Calculated properties

At the PET-OMAD-S (machine-learned potential) level, a 2D slab of monoclinic SnPtSe4 (C2/m) (1-layer-thick film) (remark: doubtful: it includes the strain energy of another functional's geometry) shows a ΔE_f of -0.37 eV/atom.

At the PET-OMat-S (machine-learned potential) level, a sheet of As4P3I3 (Cm) (1 layer) (remark: doubtful: it includes the strain energy of another functional's geometry) shows a ΔE_f of 0.22 eV/atom.

According to DFT (PBE), rhombohedral ZnSc2O4 (R3m) (remark: doubtful: it includes the strain energy of another functional's geometry) has a ΔE_f of -2.88 eV/atom.

At the SevenNet-0+D3(BJ) (machine-learned potential) level, hexagonal InGaS2 (P6_3mc) shows a ΔE_f of -0.64 eV/atom.

At the r2SCAN meta-GGA level, monoclinic AlTaO4 (aluminum tantalate) (C2/m) (remark: doubtful: it includes the strain energy of another functional's geometry) shows a ΔE_f of -3.24 eV/atom.

At the WC level, monoclinic Sc3GaBAlN6 (Cm) (remark: doubtful: it includes the strain energy of another functional's geometry) shows a ΔE_f of -1.44 eV/atom.

According to SevenNet-0 (machine-learned potential), orthorhombic Hf3Ti3NiAl2 (Amm2) has a ΔE_f of -0.32 eV/atom.

According to DFT-LDA, monoclinic NbWS2Se2 (Cm) (remark: doubtful: it includes the strain energy of another functional's geometry) has a ΔE_f of -0.91 eV/atom.

According to r2SCAN+D3(BJ), monoclinic Ag5CuSn2 (Pm) (remark: doubtful: it includes the strain energy of another functional's geometry) has a ΔE_f of 0.04 eV/atom.

At the DFT (PBEsol) level, tetragonal SrC2 (I4/mmm) (remark: doubtful: it includes the strain energy of another functional's geometry) shows a ΔE_f of 0.10 eV/atom. Experiment gives SrC2 (I4/mmm) a formation enthalpy of -84.5 kJ/mol, or -0.292 eV/atom (tetragonal, 298 K).

At the PET-OMat-S (machine-learned potential) level, orthorhombic W2Mo3 (Fmmm) shows a ΔE_f of 0.00 eV/atom.

According to RPBE, hexagonal ZrMoS4 (P-6m2) (remark: doubtful: it includes the strain energy of another functional's geometry) has a ΔE_f of -0.92 eV/atom.

At the PET-MAD-S 1.6 (machine-learned potential) level, Sn2CGe (P3m1) shows a ΔE_f of 0.63 eV/atom.

At the DFT (PBE) level, YLuSi2O7 (C2) shows a ΔE_f of -3.23 eV/atom.

At the DFT (PBE) level, Ge2TiSiN4O2 (P1) (remark: doubtful: it includes the strain energy of another functional's geometry) shows a ΔE_f of -1.04 eV/atom.

At the r2SCAN meta-GGA level, PbSiGe6 (Amm2) shows a ΔE_f of 0.14 eV/atom.

At the r2SCAN meta-GGA level, a 2D slab of monoclinic WMoO6 (Pm) (1-layer-thick film) (remark: doubtful: it includes the strain energy of another functional's geometry) shows a ΔE_f of -2.11 eV/atom.

According to DFT (PBE), monoclinic AgCuIn6 (C2/m) has a ΔE_f of 0.05 eV/atom.

At the WC level, rhombohedral MgPtO2 (R-3m) (remark: doubtful: it includes the strain energy of another functional's geometry) shows a ΔE_f of -1.51 eV/atom.

According to r2SCAN meta-GGA, MoWS4 (C2/m) (remark: doubtful: it includes the strain energy of another functional's geometry) has a ΔE_f of -0.96 eV/atom.

According to PBE+D3(BJ), monoclinic Hf2ZrS6 (C2/m) has a ΔE_f of -1.70 eV/atom.

According to DFT (PBE), orthorhombic SnSiO4 (C222_1) has a ΔE_f of -2.00 eV/atom.

At the LAK level, SrHfZn4Sb4 (P2/m) (remark: doubtful: it includes the strain energy of another functional's geometry) shows a ΔE_f of -0.16 eV/atom.

According to PET-MAD-S 1.6 (machine-learned potential), triclinic Cd12S10TeSe (P1) has a ΔE_f of -0.79 eV/atom.